Computed values

crystal & system & theory & remark & net spin moment (charge state +2) [μB] \\
\hline
C vacancy with added 4 H near the interface of SiO2 on the polar faces of 4H-SiC & 3.8 Å deep in 4H-SiC, interface 1, Si-face (0001) 4H-SiC/SiO$_{2}$ & DFT-HSE06 & one site in one model & 0.00 \\